ωB97M-V//ωB97X-D3(BJ) gives the gas-phase dissociation In(OH2)⁻ (in loosely held pieces) → In⁻ + H2O (remark: not checked against measurements; an atom's spin-orbit lowering may be too small) an energy of dissociation at 0 K of 0.32 eV.
ωB97M-V//ωB97X-D3(BJ) predicts that the gas-phase dissociation FeCpCl(CO)2⁺ → FeCl(CO)2 + Cp⁺ (remark: not checked against measurements; a ground state's spin is unsure) has an energy of dissociation at 0 K of 3.34 eV.
ωB97M-V//ωB97X-D3(BJ) gives the gas-phase dissociation InMeBr2⁺ → InBr2 + CH3⁺ (remark: not checked against measurements) an energy of dissociation at 0 K of 2.83 eV.
ωB97M-V//ωB97X-D3(BJ) predicts that the gas-phase dissociation ZrCl3(NMe2)⁻ → ZrCl2(NMe2)⁻ + Cl (remark: not checked against measurements) has an energy of dissociation at 0 K of 5.26 eV.
ωB97M-V//ωB97X-D3(BJ) predicts that the gas-phase dissociation AlMe2(CF3)⁺ → AlMe(CF3) + CH3⁺ (remark: not checked against measurements) has an energy of dissociation at 0 K of 4.00 eV.
ωB97M-V//ωB97X-D3(BJ) predicts that the BFI⁺ + F dissociation pathway of isolated BF2I⁺ (remark: not checked against measurements) has an energy of dissociation at 0 K of 4.37 eV.
ωB97M-V//ωB97X-D3(BJ) gives the gas-phase dissociation Nb(NtBu)(NEt2)2⁻ → Nb(NEt2)2 + NtBu⁻ (remark: not checked against measurements) an energy of dissociation at 0 K of 5.56 eV.
ωB97M-V//ωB97X-D3(BJ) predicts that the reaction MgCl⁻(g) → Mg(g) + Cl⁻(g) (remark: not checked against measurements) has an energy of dissociation at 0 K of 1.10 eV.